{"compound": "thermal ALD of Cu on Cu(111) from Cu(hfac)(vtms), then HI, then H2", "system": "doses: 10 Pa for 2 s then 100 Pa for 10 s then 100 Pa for 10 s, with 5 s purges, hfac: hexafluoroacetylacetonate, vtms: vinyltrimethylsilane, SiC5H12", "method": "a mean-field microkinetic model on optB88-vdW//rev-vdW-DF2 (worse than guessing on published processes)", "remark": "this model missed its lab check; a ligand's loss in the gas isn't simulated, so a lack of growth or a window may be false; the model has no sink for the precursor's carbon, so any that stays limits growth; self-limited growth", "net Cu GPC at 400 °C [atoms/nm²]": 2.4}